formula & space group & system & method & result \\
\hline
As1 Y1 & Pm-3m & at the lattice parameters of YSb & DFT-LDA & density of states within about 0.2 eV of the Fermi level 0.597 states/eV per atom \\
Ni1 Pt1 W2 & Pmmm & - & r²SCAN & density of states within about 0.2 eV of the Fermi level 0.679 states/eV per atom; mean Fermi velocity 3.897 10⁵ m/s; shear modulus (Hill average) 97.74 GPa; Young's modulus (Hill average) 264.3 GPa; Poisson's ratio (Hill average) 0.352; longitudinal speed of sound in a polycrystal 4.873 km/s \\